Computed values

Q: What does r²SCAN give for orthorhombic Cd2ZrO4 [Imma, No. 74] (on the lattice of Mg2ZrO4) (remark: without LO-TO splitting)?
A: The highest Γ-point phonon frequency is 798 cm^-1.